PBEsol gives MnFeNi2 (Pmmm) (+1.6% biaxial strain in the (001) plane) (remark: not the ground state) a magnetic moment of 1.29 Bohr magnetons per atom.
LDA predicts that RhCu<sub>2</sub> (I4/mmm, #139) (remark: doubtful) has a highest spin magnetic moment among all atomic sites of 0.000 Bohr magnetons.
vdW-DF2 predicts that Sr<sub>2</sub>TiFeO<sub>6</sub> (Fm-3m, #225) (+3% uniaxial strain parallel to [110]) has a σ (uniaxial, tension positive) of 2.220 GPa.
PBEsol gives Fe5Ni3 (C222) (-1% biaxial strain in the (001) plane) a largest Ni–ligand distance in the first coordination shell of 2.527 angstrom and an out-of-plane strain normal to (001) of 0.770 %.
PBE predicts that Mn<sub>2</sub>Pt<sub>3</sub>Ni<sub>3</sub> (P4mm, #99) has a magnetic moment of 1.16 Bohr magnetons per atom.
PBE predicts that ordered Si<sub>0.5</sub>Ge<sub>0.3</sub>Sn<sub>0.2</sub> (R3m, #160) has a unit cell dimension a of 4.090 angstrom, a cell parameter along the c axis of 50.22 angstrom, a calculated density of 4.078 g/cm^3, a mean nearest-neighbor separation of 2.452 angstrom, a shortest Sn–neighbor distance in the first coordination shell of 2.552 angstrom and a largest Sn–ligand distance in the first coordination shell of 2.680 angstrom.
PBE gives Pb2SnTiO6 (P4mm) an incompressibility of 71 GPa.
PBE gives VO<sub>2</sub> (vanadium dioxide) (I4/m, #87) (under 5 GPa pressure) a highest spin magnetic moment among all atomic sites of 0.771 Bohr magnetons.
MACE-MPA-0 (machine-learned potential) predicts that YAuO<sub>2</sub> (P6<sub>3</sub>/mmc, #194) ((0001)-plane biaxial strain: +3%) has a strain energy E<sub>s</sub> of 18.03 meV/atom and an average in-plane normal stress (+ tensile, − compressive) of 5.493 GPa.
PBE gives Sr<sub>2</sub>ScNbO<sub>6</sub> (I4/m, #87) a mean atomic volume of 13.4 Å3/atom.
PBE predicts that PbSi<sub>2</sub>N<sub>4</sub> (I-42d, #122) has a formation energy per atom of -0.21 eV per atom.
HSE06 predicts that a nanosheet of HfTe<sub>2</sub> (hafnium ditelluride) (remark: doubtful: this k-mesh is coarse for a metal) has a WF of 4.68 eV.
PBE predicts that Li<sub>2</sub>PbTiO<sub>4</sub> (I-4m2, #119) (under 4 GPa pressure) (remark: doubtful: the gap is so narrow that the bands may be inverted) has an average electron effective mass of 0.82 m0.
r²SCAN+rVV10 gives Ca4Bi2O (I4/mmm) (remark: without LO-TO splitting) a highest-frequency Γ mode without LO–TO splitting of 328 cm⁻¹.
MACE-MPA-0 (machine-learned potential) predicts that FeCoPd (P3m1, #156) has a mean atomic volume of 13.1 Å3/atom.
r2SCAN predicts that ordered Zr<sub>0.5</sub>Ti<sub>0.5</sub>Nb<sub>2</sub>Si<sub>6</sub> (P2, #3) has a ⟨d<sub>NN</sub>⟩ (Nb site, 10-fold coordination) of 2.717 angstrom.